the YZrZn2 (110) surface (space group P4/mmm) (thickness t = 4.8 Å) was studied in HSE06, where its calculated band gap equals 0.00 eV.
A neutral silver antisite on the tellurium site (Ag_Te) (next to 4 Ag and 2 Sb) in Ag3SbTe4 (space group C2/m) (supercell of 24 atoms) was studied in HSE06, where its density of states N(E) averaged over approximately E_F ± 0.4 eV equals 0.340 states/eV per atom.
NiGeO3 (space group R-3) was studied in HSE06, where its formation energy per atom equals -1.64 eV/atom.
Within HSE06, a neutral missing germanium atom (v_Ge) (next to 1 S, 3 Se and 2 Te) in ordered GeS0.4Se0.4Te0.2 (space group Cm) (30-atom cell, chemical potentials of the pure elements) (remark: doubtful: it includes the strain energy of another functional's geometry) is found to have a formation energy E_f of 0.13 eV.
Within r2SCAN, CoPt4Ni2Cu (space group P4mm) (remark: doubtful: it includes the strain energy of another functional's geometry) is found to have a formation energy per atom of -0.15 eV/atom.
Within PBEsol, Pd8Cu3 (space group C2/m) is found to have a density of states N(E) averaged over approximately E_F ± 0.4 eV of 1.256 states/eV per atom.
Within PBEsol, an aluminum atom occupying a silicon lattice site (Al_Si) (9-fold site) in PdNi2Si4 (space group R-3m) (site fraction 1/16) is found to have a density of states N(E) averaged over approximately E_F ± 0.4 eV of 0.285 states/eV per atom.
The (100) surface of AuAg4In (space group Cmmm) (8.2 Å film) was studied in r2SCAN, where its work function Φ equals 4.36 eV.
Within HSE06, the BaMgAu2Zn (100) surface (space group I-4m2) (thickness t = 6.5 Å) (remark: doubtful: it includes the strain energy of another functional's geometry) is found to have a specific surface energy of 0.70 J/m².
Sc2H2ClBr3 (space group P3m1) was studied in HSE06+D3(BJ), where its calculated maximum gap around the Fermi energy equals 3.695 eV and its calculated E_LUMO − E_HOMO equals 3.695 eV.
Within r²SCAN+D3(BJ), a bismuth atom occupying a molybdenum lattice site (Bi_Mo) (site 1 of 2) in TaWMo2Se8 (space group Cm) (site fraction 1/4) is found to have a density of states N(E) averaged over approximately E_F ± 0.4 eV of 0.422 states/eV per atom.
Sc3Pt2 (space group P-3m1) was studied in LDA, where its calculated band gap equals 0.00 eV.
The (0001) surface of Ba3Sr3Ca (space group P63/m) (10.3 Å film) was studied in HSE06, where its work function Φ equals 2.45 eV.
Within r²SCAN+D3(BJ), a sheet of HfTiS2Se2 (space group Pm) (1 layer) is found to have a calculated min. direct gap of 0.378 eV.
Within BEEF-vdW, the (100) surface of Hf3Si2 (space group P4/mbm) (14.0 Å film) is found to have a density of states N(E) averaged over approximately E_F ± 0.2 eV of 0.827 states/eV per atom.
Sc2AlSi2 (space group C2/m) was studied in optB86b-vdW, where its density of states N(E) averaged over approximately E_F ± 0.4 eV equals 0.476 states/eV per atom.